GGA-PBE predicts that simple cubic Se in Pm-3m (at 4 GPa) (remark: doubtful: it includes the strain energy of another functional's geometry) has an enthalpy difference with respect to the P3221 structure of 77.75 meV/atom.

GGA-PBEsol gives tetragonal SrSnO<sub>3</sub> (strontium tin oxide) in P4/mbm a mass per unit volume of 6.389 g/cc, an average distance from each atom to its closest neighbor of 2.159 Å, an a of 5.663 Å, a unit-cell parameter c of 4.122 Å and an average Sn-site bond length (6 nearest neighbors) of 2.052 Å. Experiment gives SrSnO3 (perovskite, Pnma) a density of 6.434 g/cm³ (from unit-cell volume).

GGA-PBEsol predicts that an isolated sheet of ordered W<sub>0.5</sub>Mo<sub>0.5</sub>S<sub>2</sub> has a valence band maximum below the vacuum level of 5.8 eV.

HSE06@PBE predicts that LiAsF6 in R-3 (on the lattice of LiPF6) has a computed E<sub>g</sub>^dir of 8.013 eV.

GGA-PBE gives rhombohedral ordered Zr<sub>0.5</sub>Ti<sub>0.5</sub>Ge in R-3m (-0.8% uniaxial strain along [0001]) (remark: doubtful) a ⟨v<sub>F</sub>⟩ of 3.804 10⁵ m/s.

PET-OMat-S (machine-learned potential) gives orthorhombic MnPtTe<sub>2</sub> (manganese platinum telluride) in Imm2 (+1.2% biaxial strain in the (001) plane) an atomic volume of 23 Å3/atom.

PET-MAD-S 1.6 (machine-learned potential) predicts that tetragonal NaLiHgTe<sub>2</sub> (sodium lithium mercury telluride) in P-4m2 has a formation energy from the elements of -0.7 eV per atom.

MACE-MPA-0 (machine-learned potential) gives orthorhombic intermetallic LuVAg in Fmm2 (remark: doubtful: it relaxed to a cell whose proportions differ from the given one's by over 8%) a Hill-averaged shear modulus G<sub>H</sub> of 32.88 GPa, a Young's modulus (Voigt–Reuss–Hill average) of 85.82 GPa, a highest zone-center phonon frequency of the computed cell of 174.8 cm^-1, a Voigt-Reuss-Hill Poisson ratio ν<sub>VRH</sub> of 0.305, a longitudinal sound velocity v<sub>l</sub> (polycrystalline) of 3.567 km/s and a speed of sound (shear waves, polycrystal) of 1.889 km/s.